We ran PBE0-D3(BJ)//ωB97X-D3(BJ) on the gas-phase electron-impact dissociative ionization e + BHCl2 → BHCl⁺ + Cl + 2e (remark: not checked against measurements) and found that its Eth (thermochemical, 0 K) is 12.87 eV. When the gas-phase dipolar dissociation e⁻ + NbS → Nb⁺ + S⁻ + e⁻ is calculated with CCSD(T)//ωB97X-D3(BJ) (remark: not checked against measurements; some of this molecule's thresholds have a large triples correction; an atom's spin-orbit lowering may be too small), the Eth (thermochemical, 0 K) is 10.22 eV. When e + CH3CF=CH2 → H + CH3CFCH+ + 2e (dissociative ionization, gas phase) (parent molecule: 2-fluoropropene) is calculated with CCSD(T)//ωB97X-D3(BJ), the Eth (thermochemical, 0 K) is 13.96 eV. We ran CCSD(T)//ωB97X-D3(BJ) on the electron-induced loss of a singly charged oxygen cation from gas-phase ReOBr leaving neutral ReBr and 2 free electrons (remark: not checked against measurements; a large triples correction; includes a large, rough spin-orbit shift; a ground state's spin is unsure) and found that its Eth (thermochemical, 0 K) is 20.15 eV. We ran PBE0-D3(BJ)//ωB97X-D3(BJ) on the gas-phase dissociative electron attachment e⁻ + GeMeF2 → GeMeF + F⁻ (remark: not checked against measurements) and found that its Eth (thermochemical, 0 K) is 0.63 eV. We ran PBE0-D3(BJ)//ωB97X-D3(BJ) on the formation of the ZrCl3⁺/H⁻ ion pair in electron collisions with free ZrHCl3 molecules (remark: not checked against measurements) and found that its Eth (thermochemical, 0 K) is 10.03 eV. We ran PBE0-D3(BJ)//ωB97X-D3(BJ) on the gas-phase ion-pair formation e⁻ + Sn(OMe)4 → Sn(OMe)3⁻ + OCH3⁺ (rearranged) + e⁻ (remark: not checked against measurements) and found that its Eth (thermochemical, 0 K) is 7.23 eV. When the gas-phase ion-pair formation e⁻ + CH2NMe2 → NMe2⁺ + CH2⁻ + e⁻ (parent molecule: dimethylaminomethyl radical) is calculated with B2GP-PLYP-D3(BJ)//ωB97X-D3(BJ) (remark: not checked against measurements; a ground state's spin is unsure; the ion is taken intact, though it has a lower isomer), the Eth (thermochemical, 0 K) is 12.33 eV. When the gas-phase dissociative ionization e⁻ + GeMe3I → GeMe2I⁺ + CH3 + 2 e⁻ is calculated with CCSD(T)//ωB97X-D3(BJ) (remark: not checked against measurements), the Eth (thermochemical, 0 K) is 10.16 eV. When the gas-phase electron-impact dissociative ionization Co(SiH3)(CO)4 + e⁻ → CO⁺ + Co(SiH3)(CO)3 + 2e⁻ is calculated with ωB97M-V//ωB97X-D3(BJ) (remark: not checked against measurements), the Eth (thermochemical, 0 K) is 15.60 eV. We ran CCSD(T)//ωB97X-D3(BJ) on the CF3CH2⁻ + CHF2⁺ ion-pair channel of gas-phase CF3CH2CHF2 under electron impact (parent molecule: 1,1,1,3,3-pentafluoropropane) (remark: not checked against measurements) and found that its Eth (thermochemical, 0 K) is 11.32 eV. When the gas-phase electron-impact dissociative ionization e + InCl3(PH3) → InCl2(PH3)⁺ + Cl + 2e is calculated with B2GP-PLYP-D3(BJ)//ωB97X-D3(BJ) (remark: not checked against measurements), the Eth (thermochemical, 0 K) is 10.86 eV. When the gas-phase dissociative ionization e⁻ + Hhfac → CF3CCHC(O)CF3 + OH⁺ + 2 e⁻ (parent molecule: hexafluoroacetylacetone (enol)) is calculated with r2SCAN-D4//ωB97X-D3(BJ), the Eth (thermochemical, 0 K) is 18.07 eV. When the gas-phase dissociative ionization e⁻ + RhCp(C2H4)2 → Rh(C2H4)2 + Cp⁺ + 2 e⁻ is calculated with PBE0-D3(BJ)//ωB97X-D3(BJ) (remark: not checked against measurements), the Eth (thermochemical, 0 K) is 11.60 eV. When the gas-phase ion-pair formation e⁻ + AlMe2(dmp) → AlMe2⁻ + dmp⁺ (rearranged) + e⁻ (dmp: 3-dimethylaminopropyl) is calculated with B2GP-PLYP-D3(BJ)//ωB97X-D3(BJ) (remark: not checked against measurements), the Eth (thermochemical, 0 K) is 8.45 eV. We ran B2GP-PLYP-D3(BJ)//ωB97X-D3(BJ) on the gas-phase dissociative electron attachment e⁻ + NH2OH → H2NO + H⁻ (parent molecule: hydroxylamine) (remark: not checked against measurements) and found that its Eth (thermochemical, 0 K) is 2.58 eV. When the gas-phase dissociative electron attachment e⁻ + AlMe(NMe3) → Al(NMe3) + CH3⁻ is calculated with CCSD(T)//ωB97X-D3(BJ) (remark: not checked against measurements), the Eth (thermochemical, 0 K) is 2.92 eV. When the gas-phase dissociative electron attachment e⁻ + Si(nBu)F2 → Si(nBu)F⁻ + F is calculated with CCSD(T)//ωB97X-D3(BJ) (remark: not checked against measurements), the Eth (thermochemical, 0 K) is 4.73 eV. We ran PBE0-D3(BJ)//ωB97X-D3(BJ) on the gas-phase dissociative ionization e⁻ + AlH2(nBu) → AlH(nBu)⁺ + H + 2 e⁻ (remark: not checked against measurements) and found that its Eth (thermochemical, 0 K) is 9.39 eV. We ran PBE0-D3(BJ)//ωB97X-D3(BJ) on the gas-phase dissociative electron attachment e⁻ + SnMe3(OSiH3) → SnMe3⁻ + SiH3O (remark: not checked against measurements) and found that its Eth (thermochemical, 0 K) is 2.74 eV. We ran B2GP-PLYP-D3(BJ)//ωB97X-D3(BJ) on the gas-phase dissociative electron attachment e⁻ + HfCpF2 → HfF2⁻ + Cp (remark: not checked against measurements) and found that its Eth (thermochemical, 0 K) is 3.61 eV. We ran CCSD(T)//ωB97X-D3(BJ) on the gas-phase dissociative electron attachment e⁻ + In(vinyl) → In + C2H3⁻ (remark: not checked against measurements) and found that its Eth (thermochemical, 0 K) is 1.92 eV. When the gas-phase ion-pair formation e⁻ + HNEtMe → NEtMe⁺ (rearranged) + H⁻ + e⁻ (parent molecule: ethylmethylamine) is calculated with r2SCAN-D4//ωB97X-D3(BJ) (remark: not checked against measurements), the Eth (thermochemical, 0 K) is 8.38 eV. When the electron-induced loss of a singly charged bromine cation from gas-phase TiOBr leaving neutral TiO and 2 free electrons is calculated with B2GP-PLYP-D3(BJ)//ωB97X-D3(BJ) (remark: not checked against measurements), the Eth (thermochemical, 0 K) is 15.67 eV.